Simulation summary

- single H trapped at an O vacancy in amorphous In–W–O with an In:W cation ratio of 5:1: HSE06 (remark: a learned potential made the glass; not checked against measurements; only 6 of 12 sites gave a value) standard deviation over sites of the reaction energy per H for filling the vacancy from H₂ gas, charge state +2 empty and +1 filled, Fermi level at the CBM 0.31 eV
- single H trapped at an O vacancy in amorphous In–Ti–O with an In:Ti cation ratio of 5:1: HSE06 (remark: a learned potential made the glass; not checked against measurements) standard deviation over sites of the reaction energy per H for filling the vacancy from H₂ gas, charge state 0 empty and +1 filled, Fermi level at the CBM 0.42 eV, standard deviation over sites of the reaction energy per H for filling the vacancy from H₂ gas, charge state +2 empty and +1 filled, Fermi level at the CBM 0.55 eV